[r2SCAN+rVV10] adsorbate-free Ru(0001), surface Ru atom (bonded to 9 Ru, and to 2 C of the adsorbate; 0.1 Å above the adsorbate-free surface's top heavy atom; one of 2 alike) beside intact adsorbed HfCp2Cl2, coverage 0.99 per nm² (remark: partly dissociated, with a bond stretched by over 18%): Ru-Ru bond length (min) = 2.59 Å, maximum bond distance r_max(Ru–Ru) = 2.76 Å, distance from Ru to the nearest C atom of the adsorbate = 2.18 Å, longest Ru–C(ads) bond length = 2.25 Å